ZrMoS5 (space group I4mm) by GGA-PBE → formation enthalpy -0.5 eV/atom
cubic Al4Sb3P (space group P-43m) by GGA-PBE → formation enthalpy -0.2 eV/atom
tetragonal Ca2PdHgO4 (calcium palladium mercury oxide) (space group P4/mmm) by GGA-PBEsol → formation enthalpy -1.5 eV/atom
anti-Th3P4-type La4Bi3 by PET-OMat-S (machine-learned potential) → formation enthalpy -0.9 eV/atom
rhombohedral Sb2RuFeO6 (space group R3) by revTPSS (remark: doubtful: it includes the strain energy of another functional's geometry) → formation enthalpy -1.0 eV/atom
BaSrHfZrO6 (space group P42/mmc) by optB88-vdW (remark: doubtful: it includes the strain energy of another functional's geometry) → formation enthalpy -3.7 eV/atom
tetragonal LuBiAl2O6 (lutetium bismuth aluminum oxide) (space group P4/mmm) by MACE-MPA-0 (machine-learned potential) → formation enthalpy -2.7 eV/atom
Ga2AlPAs2 (space group C2) by MACE-MPA-0 (machine-learned potential) → formation enthalpy -0.4 eV/atom